[transition-state theory on optB88-vdW//r2SCAN+rVV10 (no better than guessing on published processes)] bare TiN(100) versus amorphous SiO2 with 4.1 OH per nm², initial uptake of bis(ethylbenzene)molybdenum after the inhibitor aniline (100 Pa; a layer with a one-molecule gap in each cell wherever it stays), precursor at 10 Pa (remark: r2SCAN+rVV10 missed its lab check on sticking probabilities; first steps on ideal surfaces, not a film's selectivity; one patch of a glass that a learned potential made; the limits are for a further step that takes 1 s or no time; the slab has a lower form; this approach missed its lab check on selectivity; uptake on SiO2 is rough; uptake on TiN(100) is rough): lower limit of lg(r_TiN(100)/r_SiO2) at 150 °C = -12.9, lower limit of lg(r_TiN(100)/r_SiO2) at 250 °C = -9.5, lower limit of lg(r_TiN(100)/r_SiO2) at 350 °C = -8.0, log10 of the TiN(100)/SiO2 uptake rate ratio, upper limit, at 150 °C = -9.7, log10 of the TiN(100)/SiO2 uptake rate ratio, upper limit, at 250 °C = -5.2, log10 of the TiN(100)/SiO2 uptake rate ratio, upper limit, at 350 °C = -2.1